{"formula": "Ga2TeSe", "case": "sheet, +3% biaxial strain in its plane", "xc": "MACE-MPA-0 (machine-learned potential)", "lowest optical phonon at the zone centre (negative if imaginary) [cm⁻¹]": 47.21}
{"formula": "NiFe5Te6", "sg": "P-3m1", "xc": "PET-OMat-S (machine-learned potential)", "lowest optical phonon at the zone centre (negative if imaginary) [cm⁻¹]": 41.12}
{"formula": "NiLiO6Cl", "sg": "P312", "xc": "PBE", "lowest optical phonon at the zone centre (negative if imaginary) [cm⁻¹]": 158.0}
{"formula": "Ge4C", "sg": "Imma", "xc": "PET-MAD-S 1.6 (machine-learned potential)", "lowest optical phonon at the zone centre (negative if imaginary) [cm⁻¹]": -605.8}
{"formula": "InCuF4", "sg": "C2/m", "case": "-2.4% biaxial strain parallel to (001)", "xc": "PBEsol", "lowest optical phonon at the zone centre (negative if imaginary) [cm⁻¹]": 27.87}
{"formula": "SnSi5C3Ge3", "sg": "P3m1", "xc": "SevenNet-0 (machine-learned potential)", "remark": "doubtful: it relaxed to a cell whose proportions differ from the given one's by over 8%", "lowest optical phonon at the zone centre (negative if imaginary) [cm⁻¹]": 40.01}
{"formula": "Ge2Sc2Te5", "sg": "P-3m1", "xc": "rVV10", "lowest optical phonon at the zone centre (negative if imaginary) [cm⁻¹]": -28.03}
{"formula": "potassium niobate", "sg": "C2/m", "xc": "PET-OMat-S+D3(BJ) (machine-learned potential)", "lowest optical phonon at the zone centre (negative if imaginary) [cm⁻¹]": -37.64}
{"formula": "Zr3HfO8", "sg": "C222", "xc": "PET-OMat-S (machine-learned potential)", "lowest optical phonon at the zone centre (negative if imaginary) [cm⁻¹]": 118.7}
{"formula": "GeSb2Se2Te2", "sg": "Imm2", "xc": "PET-OMAD-S (machine-learned potential)", "lowest optical phonon at the zone centre (negative if imaginary) [cm⁻¹]": -75.57}
{"formula": "Pb4SSe2Te", "sg": "Pmmm", "xc": "LDA", "lowest optical phonon at the zone centre (negative if imaginary) [cm⁻¹]": -52.84}
{"formula": "GaSc3N4", "sg": "C2/m", "xc": "PBEsol", "lowest optical phonon at the zone centre (negative if imaginary) [cm⁻¹]": 110.4}
{"formula": "barium diselenide", "sg": "I4/mmm", "xc": "PBE", "lowest optical phonon at the zone centre (negative if imaginary) [cm⁻¹]": 66.86}
{"formula": "Ti4O7Te", "sg": "Pmm2", "xc": "MACE-MPA-0 (machine-learned potential)", "lowest optical phonon at the zone centre (negative if imaginary) [cm⁻¹]": 32.26}
{"formula": "Nb2Hf3CN4", "sg": "R-3m", "xc": "PET-OMAD-S (machine-learned potential)", "lowest optical phonon at the zone centre (negative if imaginary) [cm⁻¹]": 86.22}
{"formula": "Bi3Sb", "sg": "R3m", "case": "+1.5% biaxial strain in the (0001) plane, other dimensions held", "xc": "PBEsol+D3(BJ)", "lowest optical phonon at the zone centre (negative if imaginary) [cm⁻¹]": 53.16}
{"formula": "molybdenum disulfide", "case": "sheet, biaxial in-plane strain ε = -1.6%", "xc": "PBE", "lowest optical phonon at the zone centre (negative if imaginary) [cm⁻¹]": 282.4}
{"formula": "ZnCd2Te3", "sg": "Imm2", "case": "-3% biaxial strain parallel to (010)", "xc": "bond-order (force field)", "lowest optical phonon at the zone centre (negative if imaginary) [cm⁻¹]": 59.86}
{"formula": "ZrSi5N8", "sg": "R-3m", "xc": "PBEsol", "lowest optical phonon at the zone centre (negative if imaginary) [cm⁻¹]": 94.29, "mean electronic relative permittivity": 6.544, "long-wavelength refractive index (mean over directions)": 2.558}
{"formula": "Pb2SeTe", "sg": "P3m1", "xc": "MACE-MPA-0 (machine-learned potential)", "lowest optical phonon at the zone centre (negative if imaginary) [cm⁻¹]": 27.47}
{"formula": "Pt2Au", "sg": "P-3m1", "xc": "PBEsol", "lowest optical phonon at the zone centre (negative if imaginary) [cm⁻¹]": 62.90}
{"formula": "GaAlNP", "sg": "P3m1", "case": "+1.6% biaxial strain in the (0001) plane, other dimensions held", "xc": "r2SCAN", "lowest optical phonon at the zone centre (negative if imaginary) [cm⁻¹]": 81.03}
{"formula": "PdFe2", "sg": "I4/mmm", "xc": "MACE-MPA-0 (machine-learned potential)", "lowest optical phonon at the zone centre (negative if imaginary) [cm⁻¹]": 124.6}
{"formula": "TiFe2BaO6", "sg": "R3", "xc": "PET-OMat-S (machine-learned potential)", "lowest optical phonon at the zone centre (negative if imaginary) [cm⁻¹]": 116.4}
{"formula": "titanium aluminide", "sg": "P-6m2", "case": "biaxially strained by +2% in the (0001) plane, cell otherwise fixed", "xc": "PET-OMat-S (machine-learned potential)", "lowest optical phonon at the zone centre (negative if imaginary) [cm⁻¹]": 192.1}
{"formula": "L12 LiAu3", "xc": "optB88-vdW", "lowest optical phonon at the zone centre (negative if imaginary) [cm⁻¹]": 80.96}
{"formula": "lead bromide", "case": "sheet", "xc": "r2SCAN", "lowest optical phonon at the zone centre (negative if imaginary) [cm⁻¹]": 65.56}
{"formula": "zirconium ditelluride", "sg": "P-3m1", "xc": "LDA", "lowest optical phonon at the zone centre (negative if imaginary) [cm⁻¹]": 103.8}
{"formula": "Bi2LaO4Cl", "sg": "P4/mmm", "case": "+1.5% shear deformation between [110] and [001]", "xc": "PBEsol", "lowest optical phonon at the zone centre (negative if imaginary) [cm⁻¹]": 51.10}
{"formula": "Al6WTi", "sg": "P4/mmm", "case": "-2.4% biaxial strain parallel to (001)", "xc": "EAM (force field)", "lowest optical phonon at the zone centre (negative if imaginary) [cm⁻¹]": 88.01}
{"formula": "Al2InYN4", "sg": "P2/m", "xc": "SevenNet-l3i5 (machine-learned potential)", "lowest optical phonon at the zone centre (negative if imaginary) [cm⁻¹]": 112.0}
{"formula": "InBCO", "case": "sheet", "xc": "LDA", "lowest optical phonon at the zone centre (negative if imaginary) [cm⁻¹]": 85.77}